Calculated properties

## reconstructed alpha-cristobalite SiO2(101) slab with NH2, 0.6 HF per nm² adsorbed, simulation cell with a 1.63 nm² cross-section parallel to the surface
r²SCAN+rVV10 results
remark: from a provisional projection; the surface is metastable, as it has a lower form
F-Si ICOHP (avg.), added F attached to 1 Si: -8.84 eV
mean F-Si bond order (ICOBI) for added F bonded to 1 Si: 0.65